compound  symmetry  case  method  result
monoclinic Ag2CO3  -  (001) surface, slab thickness = 9.8 Å  HSE06@PBE  theoretical lowest direct bandgap 2.616 eV
LaO3Y  P-3m1  (11-20) surface, slab thickness = 5.7 Å  DFT (PBE)  electron affinity χ 0.80 eV